DFT-PBEsol gives AlGaO3 in R32 (+2% biaxial strain parallel to (0001)) a strain component in the direction normal to (0001) of -1.277 %.
DFT-PBEsol gives Ti3Ir3GeSi2 in P-6 (-2% biaxial strain in the (0001) plane) a strain component in the direction normal to (0001) of 1.788 %.
DFT-PBEsol gives GaPSZn in R3m (-0.5% biaxial strain parallel to (0001)) a strain component in the direction normal to (0001) of 0.268 %.
DFT-PBE predicts that MgO5Zn4 in R3m (+3% biaxial strain parallel to (0001)) has a strain component in the direction normal to (0001) of -2.175 %.